First-principles data

- LaFeGe (space group P4/nmm): r2SCAN E<sub>f</sub> -0.3 eV atom⁻¹
- Co<sub>2</sub>Mo<sub>2</sub>WTaTi<sub>2</sub> (space group No. 25), periodic 1/1 multilayer: r2SCAN (remark: doubtful) E<sub>f</sub> 0.0 eV atom⁻¹
- MgGaZn<sub>2</sub> (space group No. 12): MACE-MPA-0 (machine-learned potential) E<sub>f</sub> 0.0 eV atom⁻¹
- Hf2Ta2WRu (space group Pmm2), 2 + 2 superlattice: r2SCAN E<sub>f</sub> -0.2 eV atom⁻¹